First-principles data

r2SCAN+rVV10 predicts that ZnAlSbTe (R3m) has a net moment of 0.0 μB per atom.
r2SCAN+U gives ZnMnO3 (R-3) a density of 5.72 g/cm³ and an energy above competing phases of 8 meV/atom.
DFT (r2SCAN) predicts that MgSiO3 (Pbcn) has a shear modulus of 70 GPa and a Young's modulus of 174 GPa. As measured, it has a shear modulus of 63 GPa (protoenstatite, 298 K, isotropic average). As measured, MgSiO3 (phase not stated) has a Young's modulus of 90 GPa (ceramic).
r2SCAN+rVV10 gives Ag2ZrTeO6 (R-3) a shear modulus of 72 GPa and a Young's modulus of 192 GPa.